ZrAg5 in P4/mmm by DFT (r2SCAN) -> c-axis resistivity–mean free path product 16.80 10⁻¹⁶ Ω m²
CaPd2PSi in I4mm by DFT (r2SCAN) -> c-axis resistivity–mean free path product 11.54 10⁻¹⁶ Ω m²
ordered ZrPtGa0.5Al0.5 in P-6m2 by DFT (r2SCAN) -> c-axis resistivity–mean free path product 4.710 10⁻¹⁶ Ω m²
SrYRu2Ge2 in P4mm, on the lattice of SrCaRu2Ge2 by DFT-PBEsol -> c-axis resistivity–mean free path product 21.43 10⁻¹⁶ Ω m²
PtCd5 in P-6m2 by DFT-PBEsol -> c-axis resistivity–mean free path product 12.33 10⁻¹⁶ Ω m²
IrAl in P3m1 by DFT (r2SCAN) -> c-axis resistivity–mean free path product 18.26 10⁻¹⁶ Ω m²
Y3Rh2Ag in P4/mmm, on the lattice of Sc3Rh2Ag by DFT (r2SCAN) -> c-axis resistivity–mean free path product 16.28 10⁻¹⁶ Ω m²
MoP in P-6m2 by DFT (r2SCAN) -> c-axis resistivity–mean free path product 9.185 10⁻¹⁶ Ω m²